First-principles data

## trigonal Cd2O7V2 (P-31m, trigonal)
r²SCAN+U results
energy relative to the most stable decomposition products: 44 meV atom⁻¹

## cubic As6Os7Sc4 (Im-3m, cubic)
r2SCAN results
mass per unit volume: 12.13 g/cm3
E_coh per atom: 5.91 eV/atom
DOS at EF: 0.607 per eV per atom